Simulation summary

| Compound | Space group | Case | Method | Result |
|---|---|---|---|---|
| MoCoGe | Pnma, #62 | at 4 GPa | DFT (PBEsol) | DOS within ~0.4 eV of EF 0.914 states/eV per atom |
| Mn6C2O | P42/mnm, #136 | - | HSE06 hybrid DFT | DOS within ~0.4 eV of EF 0.349 states/eV per atom; spin polarization near the Fermi level -1.90 %; largest single-site spin moment (m_max) 3.338 Bohr magnetons |
| Ag2SiTe3 | Cm, #8 | +4.5% shear strain between [100] and [010] | DFT (PBEsol) | DOS within ~0.4 eV of EF 0.399 states/eV per atom; strain energy per atom 0.294 meV/atom; shear stress τ 0.116 GPa |
| CaFeIrGe2 | F222, #22 | F222 order | HSE06 hybrid DFT | DOS within ~0.4 eV of EF 0.280 states/eV per atom; spin polarization near the Fermi level 18.53 %; largest single-site spin moment (m_max) 3.095 Bohr magnetons |
| Sc8SnGe3N2 | Amm2, #38 | - | r2SCAN meta-GGA | DOS within ~0.4 eV of EF 0.650 states/eV per atom |
| CuGaN2Se6 | P-31c, #163 | - | DFT-LDA | DOS within ~0.4 eV of EF 0.320 states/eV per atom |
| HfZrCu2Ga2 | P-6m2, #187 | -0.5% uniaxial strain along [0001] | r2SCAN meta-GGA | DOS within ~0.4 eV of EF 0.622 states/eV per atom; strain energy per atom 0.240 meV/atom; longitudinal stress in uniaxial tension (+) or compression (−) -0.476 GPa |
| Pu3Al | P4mm, #99 | - | PBEsol+U | DOS within ~0.4 eV of EF 2.469 states/eV per atom; largest single-site spin moment (m_max) 3.904 Bohr magnetons |